DFT results

With r2SCAN, we obtain for iron replacing boron (Fe_B) in c-boron nitride (charge +1) a distance from Fe to N (the 4 nearest N) of 1.74 Å and a stretching force constant between Fe and N (the 4 nearest N) of 23.9 eV/Å².